{"formula": "YZrS2", "sg": "R-3m", "case": "at 3 GPa", "xc": "SevenNet-0 (machine-learned potential)", "remark": "doubtful: it relaxed to a cell whose proportions differ from the given one's by over 8%", "average volume per atom [Å³ per atom]": 19.0}